Calculations on an extra K atom in amorphous Y2Si2O7 (charge +1, mean over cells) with DD-PBE0 on r2SCAN geometries (remark: not checked against measurements; a learned potential made the glass; a lower path may be missing) yield a barrier to migrate 10 Å from its lowest site of 3.57 eV.

Calculations on an extra Ti atom in amorphous SiOₓ with x = 1.5 (charge +1, mean over cells) with DD-PBE0 on r2SCAN geometries (remark: not checked against measurements; the glass is a bond-switching model; charge or spin leaves the guest in some cells; an electronic state is unsure) yield a barrier to migrate 10 Å from its lowest site of 1.32 eV.

Calculations on an additional Ta atom in organosilicate glass (SiCOH) with a 25% fraction of CH₂ bridging groups (charge 0, mean over cells) with PBEsol on r2SCAN geometries (remark: not checked against measurements; the glass is a bond-switching model; a lower path may be missing) yield a barrier to migrate 10 Å from its lowest site of 3.24 eV.

With DD-PBE0 on r2SCAN geometries, we obtain for an extra Ni atom in amorphous Si4O5N2 (charge 0, mean over cells) (remark: not checked against measurements; a learned potential made the glass; a saddle is unconfirmed) a barrier to migrate 10 Å from its lowest site of 2.71 eV.

Calculations on La_i in amorphous Ta₃N₅ (charge +3, mean over cells) with HSE06 on r2SCAN geometries (remark: not checked against measurements; a learned potential made the glass; a lower path may be missing) yield a barrier to migrate 10 Å from its lowest site of 6.46 eV.

Calculations on the Ir interstitial defect in hydrogenated amorphous silicon nitride with excess Si (SiN:H, 13 at.% H) (charge 0, mean over cells) with DD-PBE0 on r2SCAN geometries (remark: not checked against measurements; the glass is a bond-switching model; a lower path may be missing) yield a barrier to migrate 10 Å from its lowest site of 4.36 eV.

With HSE06 on r2SCAN geometries, we obtain for an extra Ca atom in amorphous Zr2Al2O7 (charge +2, mean over cells) (remark: not checked against measurements; a learned potential made the glass; a lower path may be missing) a barrier to migrate 10 Å from its lowest site of 4.28 eV.

Calculations on an added Ir atom in borophosphosilicate glass, 3 B + 2 P per 14 Si (charge 0, mean over cells) with PBEsol on r2SCAN geometries (remark: not checked against measurements; the glass is a bond-switching model) yield a barrier to migrate 10 Å from its lowest site of 2.42 eV.

With PBEsol on r2SCAN geometries, we obtain for an extra W atom in borosilicate glass with four B to 15 Si (charge 0, mean over cells) (remark: not checked against measurements; the glass is a bond-switching model; a saddle is unconfirmed) a barrier to migrate 10 Å from its lowest site of 3.58 eV.

With DD-PBE0 on r2SCAN geometries, we obtain for an interstitial Sn in organosilicate glass (SiCOH), CH3/Si = 1/3 (charge 0, mean over cells) (remark: not checked against measurements; the glass is a bond-switching model; an electronic state is unsure) a barrier to migrate 10 Å from its lowest site of 2.30 eV.

Calculations on interstitial Rh in a-C:H (36 at.% H) (charge 0, mean over cells) with r2SCAN+rVV10 on r2SCAN geometries (remark: not checked against measurements; the glass is a bond-switching model) yield a barrier to migrate 10 Å from its lowest site of 2.53 eV.

With PBEsol on r2SCAN geometries, we obtain for an extra Sn atom in amorphous SiBCN with 8% H (charge 0, mean over cells) (remark: not checked against measurements; the glass is a bond-switching model; the guest binds to a flaw of the glass in some cells; the glass settles at the lowest site, which raises the barrier; a lower path may be missing) a barrier to migrate 10 Å from its lowest site of 1.71 eV.